DFT results

Calculations on a sheet of SnGeCr2Te6 with PBE+U (remark: doubtful: it includes the strain energy of another functional's geometry) yield a mixing energy relative to isostructural GeCrTe3 and SnCrTe3 sheets of 6.392 meV atom⁻¹.